Computed values

1. 8H-SiC (space group P63mc): WC calculated largest eigenvalue gap in the neighborhood of the Fermi level 1.692 eV, calculated HOMO-LUMO gap 1.692 eV [experiment: band gap = 2.86 eV (8H, indirect, exciton gap)]
2. LuO6ScY2(11-20) surface (space group P-6m2, #187), 7.2 Å slab: r2SCAN+D3(BJ)-ATM electron affinity χ 1.50 eV
3. Ti2SnO6 (space group P-31m), (11-20) surface, 10.0 Å film: r2SCAN+D3(BJ)-ATM ionization potential (IP) 7.79 eV
4. Ir3La2Si4Ti (space group C222, #21), substitutional arsenic on the silicon site (site 2 of 3), 1/12 substitution: DFT (r2SCAN) N(E) within ~0.4 eV of EF 0.591 states/eV per atom
5. MnS2, substitutional arsenic on the sulfur site in a sheet, 1/24 substitution: r2SCAN+rVV10 (remark: doubtful: the moment doesn't fit the electron count, so bands are partly filled on this k-mesh) calculated largest eigenvalue gap in the neighborhood of the Fermi level 0.359 eV, calculated HOMO-LUMO gap 0.000 eV
6. Cd3S2Te2Zn (space group Pm, #6), substitutional iodine on the sulfur site (next to 4 Cd), 1/8 substitution: r2SCAN+D4+SOC (remark: doubtful: it includes the strain energy of another functional's geometry) ΔE_sub 1.55 eV
7. AlN2SiTi4 (space group P-6m2, #187), neutral vacant nitrogen site, 32-atom supercell, elemental reference states: DFT-PBEsol ΔEf 4.70 eV
8. AsTiV(100) surface (space group P4/nmm, #129), 8.9 Å slab: DFT-PBEsol electron work function 4.05 eV
9. Co3GaMg2, (10-10) slab, slab thickness of about 8 Å, indexed in the ordered cell, Co atoms nearest the surface replaced with Fe: hybrid DFT (HSE06) N(E) within ~0.2 eV of EF 0.289 states/eV per atom, degree of spin polarisation around EF 14.57 %, largest local spin magnetic moment μ_spin 2.910 μ_B
10. AlY (space group Pm-3m), (110) surface, 10.1 Å film: DFT (LDA) calculated energy gap 0.00 eV
11. Bi2CuPd9 (space group P4/mmm, #123): DFT (r2SCAN) lattice parameter along the a axis 4.036 Å, unit cell dimension c 11.93 Å
12. Mo10W(100) surface (space group C2/m, #12), 4.8 Å slab: DFT (r2SCAN) surface energy 3.20 J/m2